Computed values

At the r2SCAN meta-GGA level, a hafnium substitutional on aluminum paired with a beryllium substitutional on aluminum in aluminum nitride (AlN) (charge 0, atom: Be with 4 N at 1.79 to 1.91 Å, part of the defect) shows a ground-state q_Bader(Be) of 1.70 e.
According to r2SCAN meta-GGA, beryllium diffusion by exchange with a vacancy in hexagonal tantalum nitride (TaN) (P-6m2, no. 187) (on N's site, paired with a vacancy of N) has a Bader charge on Be at the saddle point of 0.90 e, a transition-state beryllium magnetic moment of 0 μ_B, a relaxation volume at the saddle point of 7.5 Å^3 and a shortest Be-Ta interatomic distance at the saddle point of 2.19 Å.